Computed values

- LaCl3 surface with (10-10) orientation, reaction La(CH3COO)2* + Cl* + CH3COOH(g) → La(CH3COO)3* + HCl(g) at a top La atom (originally bonded to 8 Cl), 1.96 nm² surface cell: ωB97M-V//r2SCAN+rVV10 (remark: not checked against measurements) energy of reaction for ligand uptake -0.18 eV